Within DFT (LDA), perovskite CdSnO3 (remark: doubtful: it includes the strain energy of another functional's geometry) is found to have a formation enthalpy of -1.58 eV atom⁻¹.